DFT results

[PBEsol] GaSc2N3, (10-10) thin film, thickness ≈ 8 Å, indexed as {211} in the underlying cubic cell, Y substituted for the outermost Sc: ionization potential (IP) = 4.29 eV